an isolated slab with 6 metal-atom layers built from bulk P21/c Hf₀.₅Zr₀.₅O₂ in the (001) orientation (2×1 cell with Hf and Zr in alternating planes, unpassivated surfaces, 1 Zn replacing Hf and 1 O vacancy per 53-Å² cell, dopants in the outer cation layer at the side with the lower vacuum level before doping) was studied in r²SCAN+rVV10 (remark: this method missed its lab check), where its segregation energy from the film's middle (negative if favorable) equals -1.776 eV per Zn.